First-principles data

4H-silicon carbide, Nb at the Si position (Nb_Si), polytype 4H, cubic (k) Si site, charge state +1, direction-averaged, carrier scattering of phonons omitted by HSE06 (partly with r2SCAN force constants) + T-matrix and Boltzmann transport (remark: the same calculation in r2SCAN missed its lab check on dopants that give free carriers; the defect's scattering is probably a little low; from a small supercell, whose images affect the defect strongly) -> 300 K lattice thermal conductivity at a defect density of 1E17 cm-3 467 W m-1 K-1, κL at 300 K with 1 × 10¹⁸ defects/cm³ 437 W m-1 K-1, phonon contribution to the thermal conductivity at 300 K with 1 × 10¹⁹ defects per cm³ 335 W m-1 K-1, phononic thermal conductivity at 300 K with 1 × 10²⁰ defects per cubic centimeter 178 W m-1 K-1